1. Ru(C2H5)(CO)2/Ru(10-15) adsorption system: rev-vdW-DF2 C-C bond length within the adsorbate 1.52 Å, longest C-O bond length within the adsorbate 1.23 Å
2. V_O in low-density a-InGaZnO4 (5.53 g/cm³), per-site values, averaged: HISS (remark: a learned potential made the glass; not checked against measurements) lowest single-hop barrier (charge +2, the vacancy moves) 0.76 eV
3. CH2F2 adsorbed on α-quartz SiO2(0001) with 9.7 geminal silanols per nm², coverage 0.70 per nm², intact: r2SCAN+rVV10 shortest nonbonded distance from adsorbate F to surface Si 3.21 Å, largest change in C-F bond length on adsorption 0.011 Å, largest change in C-H bond length on adsorption -0.002 Å
4. bare W(110), reaction [C4H10O3P]H* + Hf(NEtMe)4 → [C4H10O3P]Hf(NEtMe)3* + HNEtMe (Hf(NEtMe)4 = tetrakis(ethylmethylamido)hafnium) at a full inhibitor layer of butylphosphonic acid (bound by BuPO3H2 → PC4H10O3* + ½ H2; 5.4 per nm²), less one molecule per cell,, 1.48 nm² cell, gas at 10 Pa: transition-state theory on r2SCAN+rVV10 (remark: not checked against measurements; a higher saddle may lie on the way; an unconfirmed saddle; the reference layer relaxed to a lower form; with estimated vibrations) Arrhenius activation energy of the reaction from the adsorbed state (250 °C) 0.84 eV, log10 of the prefactor of the reaction from the adsorbed state in s⁻¹ (250 °C) 9.4, log10 of the rate constant of the reaction from the adsorbed state in s⁻¹ (250 °C) 1.3, log10 of the reaction probability per collision (250 °C) -13.4
5. HCl on the Si-terminated PtSi(011) surface (axes b < a < c): r2SCAN+rVV10//rev-vdW-DF2 (remark: the same calculation in rev-vdW-DF2 missed its lab check on binding energies) harmonic free energy of adsorption at 10 Pa (200 °C) 0.70 eV, harmonic free energy of adsorption at 10 Pa (300 °C) 0.89 eV, harmonic free energy of adsorption at 10 Pa (400 °C) 1.08 eV
6. reactant complex of the gas-phase reaction Si(CH3)3(N(CH3)2) + cyclo[OSiH2OSiH2OSiH2] → Si(CH3)3(OSiH2OSiH2OSiH2N(CH3)2), singlet; second reactant: a molecular model of a siloxane ring of three Si; surface modeled: silica: ωB97X-D3(BJ) entropy at 298 K and 1 bar relative to the separated reactants -176.7 J/(mol K), total Hirshfeld charge on the first reactant's atoms 0.18 e
7. Σ5 (110)/(7-10)[001] asymmetric tilt grain boundary in diamond-cubic Si: r²SCAN (remark: from thin grains and few k-points, so it can be tenths of an eV off) highest occupied level relative to the bulk valence band maximum -0.06 eV, lowest empty level relative to the bulk conduction band minimum 0.09 eV
8. oxidation of the Ge–Si linkage in the SiGe model compound GeH2(OH)–SiH3 with AcOOH in H2O, 3 additional explicit water molecules, 1 M etchant, stepwise oxidation: ωB97M-V/SMD//B3LYP-D4 (remark: this method missed its lab check) Gibbs energy of the reactant complex relative to the separated reactants (25 °C) 22.3 kJ/mol, Gibbs energy of the first transition state relative to the separated reactants (Si-O forms, 25 °C) 76.4 kJ/mol, Gibbs energy of the intermediate relative to the separated reactants (with the bond whole, 25 °C) 60.1 kJ/mol, Gibbs energy of the second transition state relative to the separated reactants (Ge-O forms, Ge-Si breaks, O-O breaks and 2 H transfers, 25 °C) 79.5 kJ/mol, Gibbs energy of the product complex relative to the separated reactants (25 °C) -435.3 kJ/mol
9. 4H-CSi, silicon vacancy defect adjacent to a phosphorus substitutional on carbon, h site of Si, k site of C, net magnetization 0 μB in the -1 charge state and 1 μB in the -2 charge state, -2 charge state in a metastable structure: DD-r2SCAN (remark: the same atoms are lower as another defect) transition level above valence band (-1/-2) 2.64 eV, transition level below conduction band (-1/-2) 0.86 eV
10. a vacancy of Mo in free-standing monolayer MoS2 (2H) under 2% biaxial compression: HSE (remark: not checked against measurements) formation energy when neutral (from bcc Mo) 8.22 eV, formation energy when neutral (Mo-rich) 8.22 eV, formation energy when neutral (S-rich) 5.34 eV
11. the gas-phase dissociative ionization e⁻ + VCl3(NCO) → VCl2(NCO) + Cl⁺ + 2 e⁻: B2GP-PLYP-D3(BJ)//ωB97X-D3(BJ) (remark: not checked against measurements; an electronic state is unsure) thermochemical threshold energy at 0 K 16.32 eV
12. electron-induced cleavage of a free FeBr(CO)2 molecule into neutral FeBr(CO), the CO⁺ fragment ion and 2 outgoing electrons: PBE0-D3(BJ)//ωB97X-D3(BJ) (remark: not checked against measurements; a ground state's spin is unsure) thermochemical threshold energy at 0 K 14.83 eV
13. Mo(110)-(2×1) with 0.5 ML of O in threefold hollow sites, Mg atom (bonded to 6 C, and to 2 O of the surface) of intact adsorbed MgCp2, adsorption density 0.89 nm⁻²: RPBE ΔSCF on r2SCAN+rVV10 geometries (remark: not checked against measurements; partly dissociated, with a bond stretched by over 18%) core-level Mg 2p3/2 binding-energy shift (relative to Mg bonded to 10 C in gaseous MgCp2, after adding the adsorbate-free surface's work function) -0.93 eV
14. wurtzite GaN with Sr on 8.33% of the cation sites and Ti on 8.33% of the cation sites, stress-free, one quasi-random Ga40Sr4Ti4N48 cell, uniform polarization reversal through the layered hexagonal structure: HSE06 on r2SCAN+rVV10 geometries theoretical band gap (at the transition state) 2.4 eV
15. formation of the MoHCl2⁺/H⁻ ion pair in electron collisions with free MoH2Cl2 molecules: B2GP-PLYP-D3(BJ)//ωB97X-D3(BJ) (remark: not checked against measurements) thermochemical threshold energy at 0 K 10.62 eV
16. (110) 180° domain wall in tetragonal BaTiO3, at -3% biaxial strain perpendicular to the polar axis: r²SCAN (remark: not checked against measurements) wall energy 52.3 mJ/m², barrier for the whole wall to move one step 175.6 mJ/m², change in polarization across the wall 120.5 μC/cm²
17. Al-adatom-stabilized clean AlN(000-1)-(2×2) surface, reaction In(CH3)3(g) → In(CH3)2* + CH3* (dissociative adsorption; In(CH3)2 goes to the N rest atom and CH3 to the Al adatom) at an adatom and the nearest rest atom (bare Al and bare N), 1.00 nm² surface cell: ωB97M-V//r2SCAN+rVV10 (remark: not checked against measurements) reaction energy (from the separated reactants to the product, at the best site found) -2.51 eV
18. the reaction SiH2I* → SiH2* + I* on Si-terminated C54-TiSi2(111): rev-vdW-DF2 (remark: not checked against measurements) reaction energy (each species adsorbed separately) -0.17 eV
19. TaF5 adsorbed on bare Rh(111), coverage 1.01 per nm², intact: r2SCAN+rVV10 shortest bond from adsorbate Ta to surface Rh 2.65 Å, shortest bond from adsorbate F to surface Rh 2.19 Å, largest change in Ta-F bond length on adsorption 0.146 Å
20. baddeleyite-type HfO2, cobalt substitutional on hafnium, charge +1, spin 1, about C1 symmetry, nucleus: O with 1 Co at 1.83 Å and 2 Hf at 2.11 to 2.16 Å, 1.83 Å from the atom with the most spin: PBEsol on HSE06 geometries (remark: a lower, rearranged state exists; the ground state is unsure; another electronic state than HSE06's) isotropic ¹⁷O hyperfine coupling a -3.93 MHz, axial ¹⁷O hyperfine coupling b (A∥ = a + 2b) -11.5 MHz, quadrupole coupling eQVzz/h of ¹⁷O -5.48 MHz, net spin on the atom (in its Voronoi cell) 0.130 electrons
21. otherwise clean Si(001)-(2×1) with a Ge top layer, reaction GeH2* → GeH* + H* (decomposition of an adsorbed fragment; the group's H moves to a surface Ge atom that is two bonds from its site) bridging the two atoms of one dimer (Ge and Ge), 2.36 nm² surface cell: r2SCAN+rVV10 (remark: a state with two lone dangling bonds may have a lower, spin-polarized form) length of the new H-Ge bond in the product 1.53 Å
22. cristobalite-like GeSe2 (#122), interstitial carbon atom, Δμ_i = 0 for all elements, relative to the elemental phases: r2SCAN+rVV10 with HSE06 band edges (remark: a lower state may be missing; not checked against measurements) formation energy with Fermi level in mid gap 2.97 eV, most stable charge with Fermi level in mid gap 0.00 e
23. amorphous form of In2O3, 13 O atoms (those within 4 Å of the defect) at an O vacancy (charge 0; the missing O was bonded to 4 In; nearest metals In at 1.6 Å, In at 1.8 Å, In at 2.4 Å, In at 2.5 Å and In at 3.7 Å): r²SCAN (remark: not checked against measurements; a learned potential made the glass) mean initial-state O 1s binding-energy shift (relative to the same atoms without the defect) 0.04 eV
24. HCO on CH/Ir(111) at a precoverage of 5.8 CH/nm², surface cell area 1.03 nm²: rev-vdW-DF2 (remark: this method missed its lab check on clean surfaces) formation energy (against CH4(g), H2O(g) and H2(g)) 1.43 eV, change in adsorption energy from the clean surface (positive if weaker) 0.29 eV
25. gaseous 1,3-C4F6, name: hexafluoro-1,3-butadiene: B2GP-PLYP-D3(BJ)//ωB97X-D3(BJ) vertical ionization energy 10.02 eV, adiabatic ionization energy 9.04 eV
26. CH2NH2 adsorbed on Cu(111): RPBE//rev-vdW-DF2 (remark: the same calculation in rev-vdW-DF2 missed its lab check) formation energy (against CH4(g), NH3(g) and H2(g)) 2.18 eV
27. CH2C(CH2)NC(CH3)NC(CH2)CH2 adsorbed on Ni-terminated δ-Ni2Si(100) (axes b < a < c): rev-vdW-DF2 net Bader charge on the adsorbate -1.19 e, work function change on adsorption (one adsorbate per 1.57 nm²) -0.82 eV, highest harmonic wavenumber of the adsorbate 3126 cm-1
28. reaction Ni(CH2CHCH2)(Cp)* → Ni(cyclo[CCHCHCHCH])(CH2CHCH2)* + H* on Al/Ni-terminated NiAl(110) precovered with 12.8 Al per nm², surface cell area 0.94 nm²: rev-vdW-DF2 C-H distance in the transition state (breaking bond) 1.53 Å, magnitude of the transition state's imaginary frequency (rigid slab) 1114 cm-1, net Bader charge on the adsorbate in the transition state -0.91 e, zero-point correction to the forward barrier -0.20 eV
29. conversion of adsorbed CHNC(CH3)NC and adsorbed oxygen into adsorbed CNC(CH3)NC and adsorbed OH on Co(0001): optB88-vdW//rev-vdW-DF2 (remark: the same calculation in rev-vdW-DF2 missed its lab check) activation barrier from the separately adsorbed reactants 1.13 eV
30. GaN, palladium substitutional on gallium, growth conditions chosen to minimise the dopant's formation energy, chemical potentials of -1.05 eV (Pd) and -0.27 eV (Ga) referenced to the elements: r2SCAN with HSE06 band edges (remark: the defect may not keep this charge in a larger cell; an unsure finite-size correction; not checked against measurements) formation energy with Fermi level at valence band top (charge +3) 4.96 eV, formation energy with Fermi level at valence band top (charge -3) 15.19 eV
31. the reactant complex of the gas-phase insertion GaF3 + SiF2 → Ga(SiF3)F2, singlet: ωB97X-D3(BJ) Ga-F distance (bond that the reaction breaks) 1.90 Å, Ga-F Mayer bond order (bond that the reaction breaks) 0.54, Ga-Si distance (bond that the reaction forms) 2.93 Å, Ga-Si Mayer bond order (bond that the reaction forms) 0.06, Si-F distance (bond that the reaction forms) 1.87 Å, Si-F Mayer bond order (bond that the reaction forms) 0.55
32. B1-phase GaN with Mg occupying 4.17% and Hf occupying 4.17% of cation sites, no applied stress, one SQS realization with cell contents Ga44Mg2Hf2N48: HSE06 on r2SCAN+rVV10 geometries (remark: this method missed its lab check) theoretical band gap (counting any defect levels) 2.0 eV